{"compound": "TaSiC₂", "space_group": "P3m1", "method": "GGA-PBEsol", "formation energy [eV/atom]": 0.03}
{"compound": "Pb3HfZr2S9", "space_group": "Cmmm", "method": "GGA-PBEsol", "formation energy [eV/atom]": -0.98}
{"compound": "HfSnO4", "space_group": "R-3m", "method": "LDA", "remark": "doubtful: it includes the strain energy of another functional's geometry", "formation energy [eV/atom]": -2.88}
{"compound": "ZrI₄", "space_group": "P2/c", "method": "r²SCAN+D3(BJ)", "formation energy [eV/atom]": -1.36, "experiment": "ZrI4 (phase not stated): formation enthalpy = -489.9 kJ/mol"}